First-principles data

formula	symmetry	system	method	remark	result
Si–Ge bond oxidation in Si(GeH3)(SiH3)(OH)-GeH3 (SiGe cluster model) by aqueous H2O2	-	3 further explicit waters, etchant at 1 mol/L, multistep oxidation	ωB97M-V/C-PCM//B3LYP-D4	this method missed its lab check; in ωB97M-V/SMD it lies below a neighboring minimum, so is no barrier from that side	Gibbs free energy of the first transition state (Si-O bond formation and H transfer) relative to the separated reactants at 25 °C 74.2 kJ/mol
MgZn3Se4	P-43m	Pt on Mg's site, an ordered alloy	HSE06	spin-orbit coupling matters here, and is left out; less sure for a partly filled d or f shell; the host's gap may be too narrow	donor level (+/0) above Ev 0.81 eV; donor level (+/0) below Ec 1.83 eV; acceptor level (0/−) above Ev 1.78 eV; acceptor level (0/−) below Ec 0.86 eV
one F atom replacing one O atom in a-InGaZnO4 cooled at a rate of 3 K ps⁻¹	-	at an O site originally bonded to Zn at 1.96 Å, Ga at 2.02 Å, In at 2.19 Å, In at 2.26 Å, Fermi level at the conduction band minimum, against ½F2 and ½O2	DD-PBE0	a learned potential made the glass; not checked against measurements; one site in one model	E_f (q = +1) -0.37 eV
dangling bond on a Si atom bonded to three N, with H added, near the interface of Si3N4 on the polar orientations of GaN	-	5.1 Å into the amorphous Si3N4 from interface 2, the N face, (000-1), of GaN against Si3N4	r2SCAN	one site in one model; a lower structure may be missing; a form with H as a separate proton is probably lower; not checked against measurements	energy released on binding a free H atom, with the defect in charge state 0 both before and after 4.02 eV; energy cost of removing the bound H as a free atom with the Fermi energy at the valence band edge Ev of GaN 3.05 eV
CH3O(ads) on Ti5Si3(0001), mixed Si–Ti termination	-	1.44 nm² cell	RPBE//rev-vdW-DF2	not checked against measurements	adsorbate formation energy, averaged over all adsorbates at 6.9/nm², with respect to CH4(g), H2O(g) and H2(g) 0.35 eV; adsorbate formation energy, averaged over all adsorbates at 8.3/nm², with respect to CH4(g), H2O(g) and H2(g) 0.54 eV; adsorbate formation energy, averaged over all adsorbates at 9.0/nm², with respect to CH4(g), H2O(g) and H2(g) 0.76 eV
tetragonal PbTiO3	P4mm	Mn on Pb's site	r2SCAN	-	minimum Mn–O interatomic distance in charge state +1 1.87 Å; off-center displacement of Mn (charge state +1) 1.20 Å
the reaction SiOC(CH3)(CHC(CH3)(O))* → acac* + Si* on Ir(100)	-	acac: acetylacetonate	r2SCAN+rVV10//rev-vdW-DF2	not checked against measurements	reaction energy with each species adsorbed separately -0.32 eV
SiHCl3 adsorbed on α-cristobalite SiO2(101) with 4.9 F per nm²	-	coverage 0.61 per nm², intact	HSE06-D3//r2SCAN+rVV10	not checked against measurements	E_ads (negative for stable adsorption) -0.41 eV